Calculated properties

r²SCAN gives a Si dangling bond (backed by three O) with added OH near the interface of SiO2 on Si(001) (3.1 Å into the amorphous SiO2 from interface 1) (remark: one site in one model; the site was built around H, so may be tight; a lower structure may be missing; not checked against measurements) an EB vs. free OH radical, positive if bound, constant charge 0 of 6.17 eV, a binding energy (positive if bound) relative to a free OH radical (Fermi level at the VBM of Si) of 6.17 eV, a binding energy (positive if bound) relative to a free OH radical (Fermi level at mid-gap of Si) of 6.17 eV and a binding energy (positive if bound) relative to a free OH radical (Fermi level at the CBM of Si) of 6.17 eV.